Simulation summary

At the r2SCAN+rVV10 level, Au(100) + 5.9 Cl/nm² (adsorbed on the bare surface) (simulation cell with a 1.34 nm² cross-section parallel to the surface) (remark: from a provisional projection) shows a mean ICOHP per Cl-Au bond, added Cl with 2 Au neighbors of -1.65 eV and an avg. Cl-Au bond order from ICOBI, added Cl on 2 Au of 0.27.